[scalar-relativistic MP2] an isolated pair of neutral Ti and Sr atoms, lowest electronic state found, head-on collision, by centre-of-mass energy (remark: not checked against measurements): distance of closest approach at 3 eV = 1.929 Å, distance of closest approach at 10 eV = 1.636 Å, distance of closest approach at 30 eV = 1.352 Å, distance of closest approach at 100 eV = 1.061 Å, distance of closest approach at 300 eV = 0.813 Å, distance of closest approach at 1000 eV = 0.566 Å
[LAK + Boltzmann transport with a constant mean free path] CaNiGe2 (space group Cmcm), r2SCAN structure, axes c < a < b (remark: the same calculation in r2SCAN missed its lab check; a component's sign depends on the scattering that is assumed): low-field Hall coefficient R0 for H ∥ a at T = 295 K = 2.59 ×10⁻¹⁰ m³/C, ordinary RH (B ∥ b, B → 0, 295 K) = 0.103 ×10⁻¹⁰ m³/C, ordinary Hall coefficient R0 in the low-field limit (T = 295 K, H ∥ c, negative for electrons) = 1.69 ×10⁻¹⁰ m³/C, direction-averaged ordinary low-field Hall coefficient RH at 295 K (negative for electrons) = 1.46 ×10⁻¹⁰ m³/C
[LAK ΔSCF on r²SCAN geometries] m-HfO2(010) with TiN(001) top and bottom electrodes and 3.7 additional O atoms per nm², N atom (bonded to 5 Ti at 2.08 to 2.19 Å; 2.9 Å from the defect's centre; in the electrode's outer plane) at F on N's site (in the electrode's outer plane) in a stack (remark: atoms' shifts narrowly missed their lab check; one small model of the interface): BE(N 1s) from the Fermi level after calibration against a single measured line = 396.34 eV, N 1s XPS chemical shift from the mean line of the electrode interior in the defect-free stack = -0.76 eV
[DFT-HSE06] O interstitial in amorphous InGaZnO4 (cooling rate 3 K/ps), site of a peroxide dumbbell at defect charge 0, one O lying 1.92 Å from Ga and 2.22 Å from In, its partner 1.94 Å from Ga and 2.14 Å from In (remark: a learned potential made the glass; not checked against measurements, and a related check on crystals missed; a single hole may be bound too weakly; one site in one model): (-/0) charge transition level below the CBM = 0.27 eV, (2-/-) charge transition level below the CBM = 0.98 eV, (-/0) charge transition level above the VBM = 2.30 eV, (2-/-) charge transition level above the VBM = 1.59 eV
[DFT (LDA)] tetragonal P42/nmc HfO2 co-doped with Gd on 6.25% of cation sites and F on 3.12% of anion sites, fully relaxed, single Hf30Gd2O62F2 SQS (remark: the same calculation in r2SCAN+rVV10 missed its lab check; the tetragonal cell is distorted, and is tetragonal only on average): ⟨ε^S⟩, static relative permittivity = 42.1, lowest principal low-frequency permittivity at constant strain, electronic plus ionic = 20.3, middle eigenvalue of the static dielectric tensor at fixed strain = 49.0, maximum principal static dielectric constant, strain-clamped = 57.1
[HSE06 (partly with r²SCAN force constants) + T-matrix and Boltzmann transport] wurtzite GaN (space group P63mc), O on N's site, charge +1, no free-carrier scattering, 1e20 defects/cm³ (remark: the same calculation in r2SCAN missed its lab check on dopants that give free carriers; the defect's scattering is probably a little low): ⟨τph-def⁻¹⟩ at 1 THz = 0.0045 ns⁻¹, ⟨τph-def⁻¹⟩ at 1.5 THz = 0.026 ns⁻¹, ⟨τph-def⁻¹⟩ at 2 THz = 0.098 ns⁻¹, ⟨τph-def⁻¹⟩ at 3 THz = 0.87 ns⁻¹, ⟨τph-def⁻¹⟩ at 4 THz = 9.4 ns⁻¹, ⟨τph-def⁻¹⟩ at 6 THz = 20 ns⁻¹
[PBE0-D3(BJ)//ωB97X-D3(BJ)] the gas-phase dissociation Ta(O)H2 → TaH2 + O (remark: not checked against measurements; a ground state's spin is unsure): 0 K bond dissociation energy = 8.29 eV
[B2GP-PLYP-D3(BJ)//ωB97X-D3(BJ)] gaseous SeCl(OEt), name: chloro(ethoxo)selenium (remark: not checked against measurements): ionization energy without geometry relaxation = 8.83 eV, ionization energy (adiabatic) = 8.49 eV, vertical EA = 0.07 eV, adiabatic EA = 1.70 eV, vertical photodetachment energy of the anion = 3.42 eV